Formula & Symmetry & System & Method & Remark & Result \\
\hline
antiperovskite Mn3CuN & Pm-3m & dilute Si solute & r²SCAN & it replaces Cu; with a chemical potential of 0.0 eV for the replaced atom & enthalpy of solution from the pure element 0.04 eV \\
IrPS & P2_13, cubic & Br(S) & r²SCAN with HSE06 band edges & further charges may be stable & number of unpaired electrons per defect of charge +1 0.00; number of unpaired electrons per defect of charge 0 1 \\
TlSbP2Se6 & P21 & N on Se's site, site 2a at 0.15 0.41 0.52, in the growth that favours it most & r²SCAN+rVV10 with HSE06 band edges & further charges may be stable & E_form (EF at midgap) 1.47 eV \\
PdSbSe & P213 & neutral Se vacancy, Se-rich & r²SCAN & - & ΔEf 1.66 eV \\
AgInTeSe & I-42d, tetragonal & random alloy & r²SCAN+rVV10 & - & V/N 30.4 Å³/atom \\
BN & F-43m & Mg on B's site & HSE06 & - & ε(0/+) − Ev 0.07 eV; donor ionization energy (0/+) 5.72 eV; acceptor ionization energy (-/0) 0.62 eV; Ec − ε(-/0) 5.18 eV \\
CaMgGe2O6 & C2/c & (010) surface, ending in 2 O over Ca & r²SCAN & - & specific surface energy 0.98 J m⁻² \\
RuAgO4 & I4_1/a, tetragonal & (103) facet, terminated by AgO over O & r²SCAN & - & specific surface energy 0.42 J m⁻² \\
Ga2Ag2TeS3 & C2, monoclinic & (20-1) facet, terminated by Ag over S, from the bulk band edges & HSE06 & - & EA 4.05 eV \\
GaMg2CuS4 & I-42m, tetragonal & V(Cu) & r²SCAN with HSE06 band edges & further charges may be stable & E_ZPL (electron capture, initial charge 0) 2.41 eV; lattice relaxation energy for electron capture by the 0 charge state 0.23 eV; average phonon energy for electron capture in charge state 0 35 meV; lower bound on the electron–phonon coupling strength (Huang–Rhys S) for electron capture at defect charge 0 6.6; classical barrier for nonradiative electron capture in the 0 charge state 5.15 eV; emission peak energy for radiative electron capture in charge state 0 2.18 eV \\
Sr2WO5 & Pnma & (100) surface, ending in 2 O over Sr (out of SrW), O, W (out of SrW) and O & r²SCAN & - & specific surface energy 0.72 J m⁻² \\
Hf3Lu4O12 & P-1, triclinic & Hf(Lu), site 2i at 0.39 0.7 0.87 & DD-RSH-CAM & - & ε(-/+) − Ev 6.36 eV; Ec − ε(-/+) 1.08 eV \\
TiPr3Sb5 & P6_3/mcm, hexagonal & (10-11) facet, terminated by a half layer of TiSb2 over Pr & r²SCAN+rVV10 & - & half the trace of the surface stress tensor (tensile positive) 1.7 N/m \\
SnHgAg2TeSe3 & Cm, monoclinic & (001) facet, terminated by a half layer of Ag over 2 Se and, on the other side, terminated by a half layer of Ag over Te & r²SCAN+rVV10 & - & average surface energy 0.32 J m⁻²; mean tensile surface stress averaged over in-plane directions 0.2 N/m \\
BaSiP2O8 & C2/m, monoclinic & V(Si), in the growth that favours it most & r²SCAN with HSE06 band edges & further charges may be stable & E_form at the VBM (q = -2) 13.11 eV; E_form at the VBM (q = -3) 15.20 eV; E_form at the VBM (q = -4) 19.65 eV \\
Zn2As2O7 & C2/c & Eu on Zn's site, site 8f at 0.16 0.32 0.17 & r²SCAN with HSE06 band edges & - & emission linewidth at 300 K for hole capture by the 0 charge state 0.48 eV \\
rock-salt magnesium oxide & - & vacancy-mediated chlorine diffusion on the oxygen sublattice, q=+1 & HSE06 & At the highest saddle the closed shell isn't the lowest electronic state; this method missed its lab check & energy barrier for migration in three dimensions 4.83 eV \\
La2InGe2 & P4/mbm & (210) surface, ending in In over Ge & r²SCAN & - & work function Φ 3.81 eV \\
yttrium chromite & Pnma, orthorhombic & - & r²SCAN+U & - & shortest Cr–O distance 1.98 Å; shortest Y–O distance 2.23 Å \\
HfZrO4 & Pc & Ta on Hf's site next to a vacancy of O, an ordered alloy & PBE0 & some electrons of Ta_Hf(-3) may be the host's own & E_bind ((Ta(Hf)–V(O))^3- formed from Ta(Hf)^3- + V(O)^0, energy cost of separating the pair) 1.24 eV \\
β-silicon nitride & P6_3/m, hexagonal & C(Si)–V(Si) complex & HSE06 & some electrons of C_Si–v_Si(-6) may be the host's own; C_Si–v_Si(-6) may not be converged; C_Si–v_Si can rearrange into a lower defect; C_Si(-4) can rearrange into a lower defect; some electrons of C_Si(-4) may be the host's own; C_Si(-4) may not be converged; v_Si(-4) may not be converged; v_Si can rearrange into a lower defect & E_bind (Fermi energy at the conduction band edge, energy cost of separating the pair) -1.94 eV \\
AlMg2AgSe4 & I-42m, tetragonal & V(Al), in the growth that favours it most & r²SCAN+rVV10 with HSE06 band edges & further charges may be stable & E_form at the VBM (q = +3) 1.85 eV; E_form at the VBM (q = +2) 1.81 eV; E_form at the VBM (q = +1) 1.81 eV; E_form at the VBM (q = 0) 2.76 eV; E_form at the VBM (q = -1) 4.13 eV; E_form at the VBM (q = -2) 5.70 eV \\
PdSr5P & P2_1/m, monoclinic & - & r²SCAN+rVV10 & - & E_exf 45.9 meV/Å^2; exfoliation energy 254 meV/atom; Fermi-level DOS of the isolated layer 0.47 per eV per atom; monolayer work function 2.94 eV; monolayer thickness excluding van der Waals radii 4.84 Å \\
TaTlOBr2Cl2 & C2, monoclinic & neutral V(Cl), Cl-rich & r²SCAN+rVV10 & - & formation energy without structural relaxation 3.83 eV \\